Compound & Space group & Method & Result \\
\hline
YPTeS$_{3}$ & P$\bar{1}$ & r2SCAN+rVV10 & mean Bader charge (Y) 2.00 e; mean Bader charge (P) 0.98 e; mean Bader charge (Te) -0.22 e; mean Bader charge (S) -0.92 e \\
Li6Rh2O7 & P-1 & r2SCAN & mean Bader charge (Li) 0.90 e; mean Bader charge (Rh) 1.57 e; mean Bader charge (O) -1.22 e \\
Ba$_{2}$Pd$_{4}$InGe & P$\bar{3}$m1 & r2SCAN & mean Bader charge (Ba) 1.29 e; mean Bader charge (Pd) -0.67 e; mean Bader charge (In) 0.30 e; mean Bader charge (Ge) -0.17 e \\
C$_{12}$H$_{8}$FeN$_{2}$ & P2$_{1}$/m & r2SCAN+rVV10 & mean Bader charge (N) -1.26 e; mean Bader charge (H) 0.11 e; mean Bader charge (Fe) 0.85 e; mean Bader charge (C) 0.07 e \\
KNaAsSe$_{3}$ & Cmcm & r2SCAN+rVV10 & mean Bader charge (K) 0.82 e; mean Bader charge (Na) 0.85 e; mean Bader charge (As) 0.51 e; mean Bader charge (Se) -0.73 e \\
Y4GeAs2Se & P2/m & r2SCAN & mean Bader charge (Y) 1.79 e; mean Bader charge (Ge) -1.98 e; mean Bader charge (As) -1.85 e; mean Bader charge (Se) -1.48 e \\
AgNbTeO$_{6}$ & P$\bar{3}$1c & r2SCAN & mean Bader charge (Ag) 0.80 e; mean Bader charge (Nb) 2.86 e; mean Bader charge (Te) 3.41 e; mean Bader charge (O) -1.18 e \\
Ba2Sr4Bi3O2 & I4/mmm & r2SCAN+rVV10 & mean Bader charge (Ba) 1.31 e; mean Bader charge (Sr) 1.41 e; mean Bader charge (Bi) -1.74 e; mean Bader charge (O) -1.52 e \\
Ba & Fddd & r2SCAN & mean Bader charge (Ba) 0.00 e \\
ScHfSi$_{2}$ & Amm2 & r2SCAN & mean Bader charge (Sc) 1.46 e; mean Bader charge (Hf) 1.33 e; mean Bader charge (Si) -1.40 e \\
Zr3Rh5 & Cmmm & r2SCAN & mean Bader charge (Zr) 1.68 e; mean Bader charge (Rh) -1.01 e \\
ZnNiP4O12 & C2/c & r2SCAN+U & mean Bader charge (Zn) 1.51 e; mean Bader charge (Ni) 1.46 e; mean Bader charge (P) 3.89 e; mean Bader charge (O) -1.54 e \\
GaZr$_{2}$Te$_{4}$ & C2/m & r2SCAN+rVV10 & mean Bader charge (Ga) 0.46 e; mean Bader charge (Zr) 1.70 e; mean Bader charge (Te) -0.96 e \\
La$_{3}$Pd$_{4}$Zn$_{2}$ & C2/m & r2SCAN & mean Bader charge (La) 1.42 e; mean Bader charge (Pd) -1.04 e; mean Bader charge (Zn) -0.05 e \\
Mn$_{2}$Pt$_{9}$Sb & P4/mmm & r2SCAN & mean Bader charge (Mn) 1.13 e; mean Bader charge (Pt) -0.37 e; mean Bader charge (Sb) 1.04 e \\
Cr$_{2}$TiO$_{4}$ & I4$_{1}$/amd & r2SCAN+U & mean Bader charge (Cr) 1.46 e; mean Bader charge (Ti) 2.28 e; mean Bader charge (O) -1.30 e \\
PdSO$_{3}$ & P2$_{1}$/m & r2SCAN+rVV10 & mean Bader charge (Pd) 0.86 e; mean Bader charge (S) 2.97 e; mean Bader charge (O) -1.28 e \\
CaTi$_{2}$IrO$_{8}$ & Cmmm & r2SCAN & mean Bader charge (Ca) 1.60 e; mean Bader charge (Ti) 2.34 e; mean Bader charge (Ir) 2.32 e; mean Bader charge (O) -1.07 e \\
AgGaSeS & Cc & r2SCAN & mean Bader charge (Ag) 0.40 e; mean Bader charge (Ga) 1.21 e; mean Bader charge (Se) -0.73 e; mean Bader charge (S) -0.88 e \\
LiLaEuS3 & C2/m & r2SCAN & mean Bader charge (Li) 0.90 e; mean Bader charge (La) 1.86 e; mean Bader charge (Eu) 1.55 e; mean Bader charge (S) -1.44 e \\
MgCd2Te3 & Cc & r2SCAN+rVV10 & mean Bader charge (Mg) 1.60 e; mean Bader charge (Cd) 0.61 e; mean Bader charge (Te) -0.94 e \\
Y3Rh9Sn3Ge2 & P-62m & r2SCAN & mean Bader charge (Y) 1.75 e; mean Bader charge (Rh) -0.77 e; mean Bader charge (Sn) 0.49 e; mean Bader charge (Ge) 0.11 e \\
ZnSnP$_{2}$O$_{7}$ & P$\bar{1}$ & r2SCAN & mean Bader charge (Zn) 1.46 e; mean Bader charge (Sn) 1.54 e; mean Bader charge (P) 3.87 e; mean Bader charge (O) -1.53 e \\
Nb3Mo3Si2 & R32 & r2SCAN & mean Bader charge (Nb) 0.72 e; mean Bader charge (Mo) -0.10 e; mean Bader charge (Si) -0.93 e \\
inverse Heusler Mn$_{2}$RhGa & F$\bar{4}$3m & r2SCAN & mean Bader charge (Mn) 0.51 e; mean Bader charge (Rh) -1.08 e; mean Bader charge (Ga) 0.06 e \\
Ti$_{4}$CrSb$_{2}$ & I4/mcm & r2SCAN & mean Bader charge (Ti) 1.10 e; mean Bader charge (Cr) -1.67 e; mean Bader charge (Sb) -1.36 e \\
C14H17N5OS2Zn & P-1 & r2SCAN+rVV10 & mean Bader charge (Zn) 1.32 e; mean Bader charge (C) 0.36 e; mean Bader charge (O) -1.12 e; mean Bader charge (N) -1.34 e; mean Bader charge (H) 0.06 e; mean Bader charge (S) 0.24 e \\
ordered Sn$_{0.5}$Ge$_{0.5}$Se & P2$_{1}$/m & r2SCAN+rVV10 & mean Bader charge (Sn) 0.86 e; mean Bader charge (Ge) 0.69 e; mean Bader charge (Se) -0.78 e \\
Ta$_{2}$Co$_{5}$AlB$_{2}$ & P4/mbm & r2SCAN & mean Bader charge (Ta) 1.32 e; mean Bader charge (Co) -0.66 e; mean Bader charge (Al) 1.88 e; mean Bader charge (B) -0.60 e \\
Hf4NiC2 & Cmcm & r2SCAN & mean Bader charge (Hf) 1.61 e; mean Bader charge (Ni) -2.02 e; mean Bader charge (C) -2.21 e \\
Heusler CuAuZn$_{2}$ & Fm$\bar{3}$m & r2SCAN & mean Bader charge (Cu) 0.02 e; mean Bader charge (Au) -0.90 e; mean Bader charge (Zn) 0.44 e \\
Rh4Si3P & Pm & r2SCAN & mean Bader charge (Rh) -0.64 e; mean Bader charge (Si) 0.87 e; mean Bader charge (P) -0.06 e \\